DFT results

formula, space group, functional, average interband contribution to Im(ε) in the 800–2500 nm range
MgAu8Al2, C2/m, DFT (r2SCAN), 55
Ta₅Pd₂, I4/mmm, DFT (r2SCAN), 41
Mn₂GaC, R3̄m, DFT (r2SCAN), 30
Pd8In2S, Immm, DFT (r2SCAN), 33
La₂Ni₄AgAs₃, P4̄m2, DFT (r2SCAN), 26
Y₆C₂Se₃S, C2/m, DFT (r2SCAN), 6.7
YHfPt, Pnma, DFT (r2SCAN), 26
MnCo₄Ga₃, Pmmm, DFT (r2SCAN), 28